DFT results

We ran r²SCAN+rVV10 on BaSr3Ir [Pmn21] and found that its plasma energy is 2.15 eV, its r.m.s. Fermi speed is 3.43 ×10⁵ m/s, its figure of merit ρ_0λ is 38.3 ×10⁻¹⁶ Ω m², its smallest principal plasma frequency is 1.94 eV, its largest intraband plasma frequency is 2.31 eV and its ρλ product along the best axis is 34.6 ×10⁻¹⁶ Ω m².
We ran r2SCAN on Fe [P63/mmc] and found that its plasma energy is 6.75 eV, its r.m.s. Fermi speed is 5.49 ×10⁵ m/s, its figure of merit ρ_0λ is 8.14 ×10⁻¹⁶ Ω m², its smallest principal plasma frequency is 6.61 eV, its largest intraband plasma frequency is 6.82 eV and its ρλ product along the best axis is 7.51 ×10⁻¹⁶ Ω m². When Fe (Im-3m) is measured, the plasma energy is 4.1 eV.
We ran r2SCAN on La2Cu3GaAl4 [No. 115] and found that its plasma energy is 4.66 eV, its r.m.s. Fermi speed is 6.21 ×10⁵ m/s, its figure of merit ρ_0λ is 14.6 ×10⁻¹⁶ Ω m², its smallest principal plasma frequency is 3.66 eV, its largest intraband plasma frequency is 5.09 eV and its ρλ product along the best axis is 12.2 ×10⁻¹⁶ Ω m².
When FeRh2IrO8 [No. 65] is calculated with r²SCAN+U, the plasma energy is 1.56 eV, the r.m.s. Fermi speed is 1.54 ×10⁵ m/s, the figure of merit ρ_0λ is 34.3 ×10⁻¹⁶ Ω m², the smallest principal plasma frequency is 1.00 eV, the largest intraband plasma frequency is 1.96 eV and the ρλ product along the best axis is 24.4 ×10⁻¹⁶ Ω m².
When Ca2CuGa3 [Cm] is calculated with r2SCAN, the plasma energy is 4.07 eV, the r.m.s. Fermi speed is 5.03 ×10⁵ m/s, the figure of merit ρ_0λ is 17.3 ×10⁻¹⁶ Ω m², the smallest principal plasma frequency is 3.28 eV, the largest intraband plasma frequency is 4.87 eV and the ρλ product along the best axis is 12.4 ×10⁻¹⁶ Ω m².
We ran r2SCAN on Ti3Nb3Ge2 [No. 155] and found that its plasma energy is 3.37 eV, its r.m.s. Fermi speed is 2.48 ×10⁵ m/s, its figure of merit ρ_0λ is 11.6 ×10⁻¹⁶ Ω m², its smallest principal plasma frequency is 3.35 eV, its largest intraband plasma frequency is 3.43 eV and its ρλ product along the best axis is 11.1 ×10⁻¹⁶ Ω m².
We ran r2SCAN on CaIrZnGa [No. 38] and found that its plasma energy is 3.80 eV, its r.m.s. Fermi speed is 5.45 ×10⁵ m/s, its figure of merit ρ_0λ is 20.7 ×10⁻¹⁶ Ω m², its smallest principal plasma frequency is 1.81 eV, its largest intraband plasma frequency is 4.64 eV and its ρλ product along the best axis is 13.4 ×10⁻¹⁶ Ω m².
When Y2Fe2RhIr2B4 [No. 69] is calculated with r2SCAN, the plasma energy is 3.23 eV, the r.m.s. Fermi speed is 3.18 ×10⁵ m/s, the figure of merit ρ_0λ is 16.3 ×10⁻¹⁶ Ω m², the smallest principal plasma frequency is 3.02 eV, the largest intraband plasma frequency is 3.54 eV and the ρλ product along the best axis is 14.2 ×10⁻¹⁶ Ω m².
We ran r2SCAN on CeRhAl [No. 62] and found that its plasma energy is 1.88 eV, its r.m.s. Fermi speed is 1.54 ×10⁵ m/s, its figure of merit ρ_0λ is 25.3 ×10⁻¹⁶ Ω m², its smallest principal plasma frequency is 1.38 eV, its largest intraband plasma frequency is 2.52 eV and its ρλ product along the best axis is 15.1 ×10⁻¹⁶ Ω m².
When LaPd3PtB [P6/mmm] is calculated with r2SCAN, the plasma energy is 3.77 eV, the r.m.s. Fermi speed is 5.70 ×10⁵ m/s, the figure of merit ρ_0λ is 21.7 ×10⁻¹⁶ Ω m², the smallest principal plasma frequency is 2.19 eV, the largest intraband plasma frequency is 5.74 eV and the ρλ product along the best axis is 10.3 ×10⁻¹⁶ Ω m².
We ran r2SCAN on Sr6CaMg [No. 139] and found that its plasma energy is 2.64 eV, its r.m.s. Fermi speed is 3.83 ×10⁵ m/s, its figure of merit ρ_0λ is 30.0 ×10⁻¹⁶ Ω m², its smallest principal plasma frequency is 2.56 eV, its largest intraband plasma frequency is 2.79 eV and its ρλ product along the best axis is 27.2 ×10⁻¹⁶ Ω m².
We ran r2SCAN on Sc5Zn2Sb [I4/mcm] and found that its plasma energy is 1.77 eV, its r.m.s. Fermi speed is 1.87 ×10⁵ m/s, its figure of merit ρ_0λ is 32.6 ×10⁻¹⁶ Ω m², its smallest principal plasma frequency is 1.63 eV, its largest intraband plasma frequency is 2.03 eV and its ρλ product along the best axis is 24.3 ×10⁻¹⁶ Ω m².